Formula	Case	Functional	Remark	Result
decomposition of adsorbed SiCl$_3$OC(CH$_3$)(CHC(CH$_3$)(O)) to adsorbed acetylacetonate and adsorbed SiCl$_3$ on the silicon-terminated (011) surface of PtSi (indexed with b < a < c)	acac: acetylacetonate	harmonic transition-state theory on optB88-vdW//rev-vdW-DF2	the same calculation in rev-vdW-DF2 missed its lab check on barriers; a lower, chelated state may have been missed; only an estimate, as no saddle converged	decadic logarithm of the forward rate coefficient in s⁻¹ at 200 °C -0.6; decadic logarithm of the forward rate coefficient in s⁻¹ at 300 °C 1.8; decadic logarithm of the forward rate coefficient in s⁻¹ at 400 °C 3.5
amorphous InGaZnO4	O atom (bonded to 2 In and 1 Zn; 3.87 Å from the defect) at an O vacancy (charge 0; the missing O was bonded to 2 Ga and 1 Zn; nearest metals Ga at 1.6 Å, Zn at 1.6 Å, Ga at 1.7 Å, Zn at 3.1 Å and In at 3.3 Å)	r²SCAN	such values missed their lab check; a learned potential made the glass	¹⁷O quadrupolar coupling constant C_Q 3.85 MHz; quadrupole asymmetry parameter η 0.38
aqueous [La(C2H4NO2)(H2O)8]²⁺	tricapped trigonal prismatic, singlet, ligand bound by 1 carboxyl O; ligand, in any protonation state: glycinate	B3LYP-D4/C-PCM with no outer waters	-	highest normal-mode frequency (harmonic) 3840 cm⁻¹
reaction SnF$_2$(OH)$_2$(g) → SnF$_2$(OH)(g) + OH(g)	-	PBE0-D3(BJ)//ωB97X-D3(BJ)	not checked against measurements	D_0 3.52 eV